Calculated properties

gas-phase reaction Mn(allyl)2 → Mn(allyl) + allyl | CCSD(T)//PBE0-D3(BJ) (remark: not checked against measurements; a ground state's spin is unsure; a large T1 diagnostic; the program warned about an electronic state) | enthalpy of bond dissociation at 298 K: 217.4 kJ/mol
gaseous Al(C11H13N2O)(Me)2 (C11H13N2O has SMILES CC([O-])=CC(C)=NCc1ccccn1), from the crystal with space group Pnma, 4 formula units per primitive cell | rev-vdW-DF2 | dipole moment: 6.47 D | mean bond length ⟨d(Al–O)⟩: 1.907 Å | mean bond length ⟨d(Al–N)⟩: 2.090 Å | mean bond length ⟨d(Al–C)⟩: 1.997 Å
CdMg3 in P63/mmc, hexagonal, r2SCAN-optimized geometry | PBEsol + Boltzmann transport with a constant mean free path (remark: the same calculation in r2SCAN missed its lab check) | ordinary Hall effect (OHE) coefficient in a weak a-axis magnetic field at 295 K (negative for electrons): 1.52 ×10⁻¹⁰ m³/C | weak-field ordinary Hall constant at 295 K for a c-axis field (positive if hole-like): 2.26 ×10⁻¹⁰ m³/C | ordinary RH at 295 K (low-field limit, directional average, negative if electron-like): 1.77 ×10⁻¹⁰ m³/C
HF-mediated Si–O bond scission in the SiO2 model cluster Si(OSiH3)(OH)2-OSiH3 in water, plus 3 explicit H2O, etchant conc. 1 M, proceeding associatively | B3LYP-D4/C-PCM (remark: this method missed its lab check) | Gibbs free energy at 25 °C of the upper point relative to the lower point (points taken from the ωB97M-V barrier): 63.1 kJ/mol
HF-mediated Ge–Si bond scission in the SiGe model cluster GeH(SiH3)(OH)-SiH3 in water, plus 3 explicit H2O, etchant conc. 1 M, proceeding associatively | PBE0-D3(BJ)/SMD//B3LYP-D4 (remark: this method missed its lab check; ωB97M-V's barriers for Ge and SiGe are far above those from measured etch rates) | ΔG‡ at 25 °C (maximum rise in G from the reactants or any prior minimum): 154.8 kJ/mol | log10(k_Eyring/s⁻¹) per bond at 25 °C with 1 mol/L etchant: -14.3
Si,C-codoped wurtzite Al0.67Sc0.33N with 8.33% of the cation sites occupied by Si and 8.33% of the anion sites by C, no applied stress, one SQS realization with cell contents Al28Sc16Si4C4N44 | r2SCAN+rVV10 | mass density ρ: 3.399 g/cc | effective polar phonon frequency for E ⊥ c: 615 cm^-1 | effective polar phonon frequency along the c axis: 474 cm^-1
ZnF2(110) slab, reaction Zn(acac)* + F* + Hacac(g) → Zn(acac)2* + HF(g) at a top Zn atom (originally bonded to 5 F), periodic surface cell, 1.65 nm² in area | rev-vdW-DF2//r2SCAN+rVV10 (remark: not checked against measurements; a state may be metastable; crowded by its periodic images) | energy of reaction for ligand uptake: 0.47 eV
decomposition of surface-bound MoHCl4 to surface-bound MoCl4 and hydrogen adatom on Mo(110) | r2SCAN+rVV10//rev-vdW-DF2 (remark: this method puts whole depositions too far uphill) | reaction energy for separately adsorbed reactants and products: -1.16 eV